Computed values

Calculations on monoclinic Sn$_4$SiGe$_3$ (Cm) with GFN1-xTB (tight binding) yield a formation energy referenced to the Imm2 phases of SnGe and SnSi of -43.83 meV per atom.